DFT results

Compound; System; Theory; Remark; log10 of the relative uptake rate on Cu(111) versus Ta2O5 at 150 °C; log10 of the relative uptake rate on Cu(111) versus Ta2O5 at 250 °C; log10 of the relative uptake rate on Cu(111) versus Ta2O5 at 350 °C
bare copper(111) versus amorphous Ta2O5, OH coverage 4.7 nm⁻²; initial uptake of tetrakis(ethylmethylamido)hafnium with no inhibitor, at 10 Pa precursor; transition-state theory on rev-vdW-DF2//r²SCAN+rVV10 (no better than guessing on published processes); "this method missed its lab check on sticking probabilities; first steps on ideal surfaces, not a film's selectivity; one patch of a glass that a learned potential made; the slab has a lower form; this approach missed its lab check on selectivity; uptake on Cu(111) may be too high; uptake on Ta2O5 may be too high"; 0.0; -0.4; -1.5